First-principles data

formula & space group & case & functional & remark & result \\
\hline
trigonal LiNbO3 & - & rhenium atom occupying a niobium lattice site (Re_Nb), chemical potentials referenced to the elemental phases & HSE & a hybrid suits this metal reservoir poorly; not checked against measurements & formation energy with Fermi level at valence band top (charge -4) 23.04 eV \\
ordered PbZr0.5Ti0.5O3 & R3m & iron atom occupying a zirconium lattice site (Fe_Zr), chemical potentials referenced to the elemental phases & HSE & a hybrid suits this metal reservoir poorly; not checked against measurements & formation energy with Fermi level at valence band top (charge -4) 16.73 eV \\
rhombohedral Bi2Te3 & R-3m & In on Bi's site, in the growth that favours it most, with chemical potentials relative to the elements of -0.53 eV for In and -0.15 eV for Bi & r²SCAN+rVV10 with HSE06 band edges & not checked against measurements & formation energy with Fermi level at valence band top (charge 0) 0.20 eV; formation energy with Fermi level at valence band top (charge -1) 1.00 eV; formation energy with Fermi level at valence band top (charge -2) 1.88 eV; formation energy with Fermi level in mid gap 0.20 eV \\
3R-MoS2 & R3m & lithium in an interstitial position (Li_i), optimal growth conditions for doping, Li at -1.65 eV on a chemical-potential scale where the pure element is 0 & r²SCAN+rVV10 with HSE06 band edges + a hydrogenic model with r²SCAN's band mass & a lower state may be missing; not checked against measurements & formation energy with Fermi level at valence band top (charge 0) 1.00 eV \\
monoclinic As2Se3 & P21/c & Te on Se's site, on the 4e site with 2 As neighbours at a mean 2.45 Å, in the growth that favours it most, with chemical potentials relative to the elements of -0.01 eV for Te and -0.23 eV for Se & r²SCAN+rVV10 with HSE06 band edges & not checked against measurements & formation energy with Fermi level at valence band top (charge +2) 0.10 eV; formation energy with Fermi level at valence band top (charge 0) 0.03 eV; formation energy with Fermi level in mid gap 0.03 eV \\
ordered ZnSe0.25S0.75 & P-43m & chlorine in an interstitial position (Cl_i), atomically ordered alloy, growth limit most favourable to defect formation, chlorine chemical potential of -1.22 eV measured from the element & r²SCAN with HSE06 band edges & a lower state may be missing; not checked against measurements & formation energy with Fermi level at valence band top (charge 0) 3.48 eV; formation energy with Fermi level at valence band top (charge -1) 4.87 eV \\
Mg3CdTe4 & P-43m & interstitial Ta, an ordered alloy, in the growth that favours it most, with chemical potentials relative to the elements of 0 eV for Ta & r²SCAN+rVV10 with HSE06 band edges & a lower state may be missing; an unsure finite-size correction; not checked against measurements & formation energy with Fermi level at valence band top (charge +5) 1.38 eV; formation energy with Fermi level at valence band top (charge +3) 0.76 eV \\
ordered Mg0.125Zn0.875Se & F-43m & carbon atom occupying a selenium lattice site (C_Se), ordered alloy, 16e site, 3 Zn + 1 Mg neighbours at a mean 2.47 Å, most favourable growth conditions, Δμ_C = 0 eV and Δμ_Se = -1.7 eV relative to the elements & r²SCAN with HSE06 band edges & an unsure finite-size correction; not checked against measurements & formation energy with Fermi level at valence band top (charge +4) 4.80 eV \\
rhombohedral BaTiO3 & - & rhodium atom occupying a titanium lattice site (Rh_Ti), best-case growth conditions for incorporation, μ_Rh = -0.9 eV and μ_Ti = -8.59 eV with the elemental standard states as zero & r²SCAN with HSE06 band edges & not checked against measurements & formation energy with Fermi level at valence band top (charge +2) -2.09 eV; formation energy with Fermi level at valence band top (charge +1) -1.06 eV; formation energy with Fermi level at valence band top (charge 0) 0.34 eV; formation energy with Fermi level at valence band top (charge -1) 1.92 eV; formation energy with Fermi level at valence band top (charge -2) 5.32 eV; formation energy with Fermi level in mid gap -0.06 eV \\
PbZrO3 & Pbam & S on O's site, on the 4f site with 2 Zr neighbours at a mean 2.05 Å, in the growth that favours it most, with chemical potentials relative to the elements of -0.92 eV for S and -2.09 eV for O & r²SCAN with HSE06 band edges & an unsure finite-size correction; a lower state may be missing; not checked against measurements & formation energy with Fermi level at valence band top (charge +6) -4.16 eV \\
anosovite-type Ta3N5 & - & potassium atom occupying a tantalum lattice site (K_Ta), 8f Wyckoff site, 6 N neighbours at a mean 2.09 Å, Δμ_K = -0.75 eV, Δμ_Ta = -1.68 eV & r²SCAN with HSE06 band edges & a lower state may be missing; not converged with the cell's size; not checked against measurements & formation energy with Fermi level at valence band top (charge 0) 7.62 eV; formation energy with Fermi level at valence band top (charge -1) 8.60 eV; formation energy with Fermi level at valence band top (charge -4) 13.04 eV \\
CdI2-type HfS2 & - & selenium atom occupying a sulfur lattice site (Se_S), best-case growth conditions for incorporation, μ_Se = 0 eV and μ_S = -0.39 eV with the elemental standard states as zero & r²SCAN+rVV10 with HSE06 band edges & not checked against measurements & formation energy with Fermi level at valence band top (charge +2) 0.98 eV; formation energy with Fermi level at valence band top (charge 0) 0.02 eV; formation energy with Fermi level in mid gap 0.02 eV \\